Hf3S3SeTe2 in P31m, -2% uniaxial strain along [11-20]; PBE+D3(BJ); mean transverse strain 0.368 %
C15 Zn2Zr, -1% uniaxial strain along [001]; DFT (PBEsol) (remark: doubtful); mean transverse strain 0.289 %
ordered WSe1.25Te0.75 in P3m1, -1.5% uniaxial strain along [1-100]; PBE+D3(BJ); mean transverse strain 0.258 %
Ge2Te5Y2 in P-3m1, -0.5% uniaxial strain along [1-100]; rev-vdW-DF2; mean transverse strain 0.113 %